DFT results

[ωB97X-D3(BJ)] reactant complex (RC) of the protolysis Mo(CH₃O)₂Cl₃(g) + CH₃OH(g) → Mo(CH₃O)₃Cl₂(g) + HCl(g), doublet: entropy change from the isolated reactants at 298 K and 1 bar = -173.5 J/(mol K), net Hirshfeld charge on the first reactant moiety = -0.19 e, net unpaired spin population on the atoms from the first reactant = 0.98
[r2SCAN] baddeleyite-type HfO₂, nearest-neighbor S(O)–In(Hf) pair, charge +1, on the O site with 3 Hf at 2.04 to 2.14 Å (remark: such values missed their lab check): ΔE_B(O 1s) w.r.t. perfect bulk (initial-state approx., 1 atom, 5.2 Å from defect center) = 0.33 eV
[harmonic transition-state theory on optB88-vdW//rev-vdW-DF2] detachment of the CCHCHCHCH ring from Pt(cyclo[CCHCHCHCH])(CH₃)₃* on Pt(111), with the ring and Pt(CH₃)₃ both remaining adsorbed (remark: the same calculation in rev-vdW-DF2 missed its lab check on barriers; the saddle has no imaginary mode on a rigid slab): log10(k_rev/s⁻¹) at 300 °C, per site at unit coverages = 10.4
[r2SCAN+rVV10] an S vacancy with added H near the interface of amorphous SiO2 on monolayer MoS2, 1.5 Å into the monolayer MoS2 from interface 1 (remark: one site in one model; not checked against measurements): passivation ΔE referenced to molecular H₂, midgap Fermi level of single-layer MoS₂, negative if exothermic = -0.37 eV
[HSE06] monoclinic Ga₂O₃, Ti(Ga) defect, charge 0, spin 1/2, on the Ga site with 6 O at a mean 2.00 Å, about Cs symmetry, nucleus: Ti with 6 O at 1.96 to 2.14 Å, part of the defect and with the most spin (remark: transition-metal guests' couplings missed their lab check; much of the isotropic part may be the PAW potential's error; the orbital term is left out, and may be large): smallest-magnitude principal value of the ⁴⁷Ti hyperfine tensor = 17.5 MHz, principal titanium-47 hyperfine parameter of intermediate magnitude = 28.4 MHz, largest-magnitude principal value of the ⁴⁷Ti hyperfine tensor = 75.1 MHz, core-polarization (CP) term of the ⁴⁷Ti contact hyperfine interaction = 60.8 MHz
[r2SCAN with semicore states] a-Ga-Zn-O (cation ratio Ga:Zn = 1:5), Ga atom (bonded to 4 O at 1.82 to 1.89 Å) (the higher in coupling of 2 such), defect-free, quenched sample 7 (remark: such values missed their lab check; a learned potential made the glass): ⁷¹Ga C_Q = 14.1 MHz
[r2SCAN] ordered Ga₀.₈₇₅Al₀.₁₂₅As (F-43m, cubic), Ge(Ga) defect, an ordered alloy, on the 4a site with 4 As neighbours at a mean 2.46 Å: Q_Bader(Ge), q = +1 = 0.54 e
[r2SCAN+rVV10//rev-vdW-DF2] AlH₃* + CuI* -> AlH₃I* + Cu* on Al/Cu-terminated η2 CuAl (001) (lattice parameters b < c < a) (remark: the same calculation in rev-vdW-DF2 missed its lab check): activation barrier with respect to the separately adsorbed reactants = 0.77 eV
[r2SCAN] N_3≡As configuration, As substituting for the dangling-bond Si, near the interface of Si₃N₄ on the polar Al₀.₂₅Ga₀.₇₅N faces, 5.1 Å into the amorphous Si3N4 from interface 2, the N face, (000-1), of Al0.25Ga0.75N against Si3N4 (remark: one site in one model; the same calculation in HSE06 missed its lab check): E(0/-1) − E_V, with E_V of Al₀.₂₅Ga₀.₇₅N = 2.30 eV
[r2SCAN molecular dynamics] bixbyite Y₂O₃(111) fluorinated with 3.1 bridging F per nm², recoil ejection of O from the surface, kick along the outward normal to the O atom, which has 3 O-Y bonds to the surface and lies 0.55 Å below the highest atom, 1.94 nm² cell at 0 K (remark: not checked against measurements): E_th for recoil ejection = 10.4 eV, recoil-threshold to frozen-atom-removal energy ratio = 1.08
[PBEsol] OH-terminated amorphous SiO₂ (4.1 OH nm⁻²), band of the antisymmetric C-H stretch of CH2 bonded to C and N (one mode per cell) at the reacting site after the step O-H* + (O)2Hf(NEtMe)2* → (O)3Hf(NEtMe)* + HNEtMe (earlier: Hf(NEtMe)4 binds at O-H and loses NEtMe as HNEtMe, then the grafted group loses NEtMe as HNEtMe to another O-H), 1.5 nm² cell (remark: one small patch, and a learned potential made the glass; the product may have lower forms): ⟨d⟩ of the stretching bonds = 1.108 Å
[B3LYP-D4/C-PCM with no outer waters] aqueous [Fe(C6H4O2)3]³⁻, octahedral, sextet, ligand bound by 6 phenolic O; ligand, in any protonation state: catecholate: zero-point energy = 677.4 kJ mol⁻¹, coordination number of Fe = 6
[PBE0-D3(BJ)//ωB97X-D3(BJ)] gas-phase ion-pair formation e⁻ + V(OH)(OEt)3 → V(OEt)3⁺ + OH⁻ + e⁻ (remark: not checked against measurements): E_th (thermochemical, 0 K) = 8.69 eV
[PBE0-D3(BJ) on r2SCAN+rVV10 geometries] a-La₂Si₂O₇, reaction La-O + HCl → La-Cl + H-O of one molecule with one La-O bond, at one 2.41 Å bond picked for a low transition state, with the attacked La bonded to 7 O, and the leaving O to 1 Si and 2 La at angles of 97° and 121° to the bond (remark: the same calculation in r2SCAN+rVV10 missed its lab check on reaction energies; a learned potential made the glass; other bonds change too; the search is unsure in glasses with a metal; the molecule falls apart with no barrier; the attacked bond doesn't fully break): overall reaction energy from the free gas molecule and guest-free glass to the product (negative if downhill) = -1.47 eV
[r2SCAN+rVV10] InAs(110), clean surface, band of the antisymmetric deformation of CH3 bonded to N (3 modes per cell) at the reacting site after the step SiMe3(NMe2) → SiMe3* + NMe2*, 1.6 nm² cell (remark: the product may have lower forms): intensity-weighted average harmonic wavenumber = 1485 cm^-1, harmonic wavenumber after deuteration (H → D) = 1070 cm^-1
[RPBE-D3//r2SCAN+rVV10] O3 adsorbed on hydroxylated α-Al2O3(0001), with 5.1 terminal OH and 5.1 bridging OH per nm², coverage 0.73 per nm², intact (remark: not checked against measurements; a bond of the surface opens): adsorption energy, defined as E(adsorbate/surface) − E(surface) − E(free adsorbate) = -0.13 eV